DFT results

With LDA, we obtain for Zr₂HfSeS₅ [Cm] (remark: doubtful: it includes the strain energy of another functional's geometry) an energy of mixing from HfZr2Se6 and HfZr2S6 in the P-31m structure of 0.665 meV/atom.